First-principles data

| Compound | Case | Functional | Ge height change z(14.58 fs) − z(0) [Å] | Ge height change z(27.55 fs) − z(0) [Å] | Ge height change z(46.01 fs) − z(0) [Å] | Ge height change z(69.19 fs) − z(0) [Å] | Ge height change z(93.47 fs) − z(0) [Å] | Ge height change z(128.84 fs) − z(0) [Å] |
|---|---|---|---|---|---|---|---|---|
| bare Ge(111), with adatoms and rest atoms (2×2) | recoil ejection of Ge from the surface, outermost germanium atom, bonded to 4 Ge neighbors in the surface, launched outward along the normal with 5.939 eV, 1.66 nm² surface cell at 0 K, one trajectory | r²SCAN molecular dynamics | 0.56 | 1.01 | 1.54 | 2.07 | 2.51 | 3.01 |